LAK gives orthorhombic MoSb2 (#58) (lattice parameters set to CrSb2 values) a density of states within about 0.4 eV of the Fermi energy of 0.655 states/eV per atom.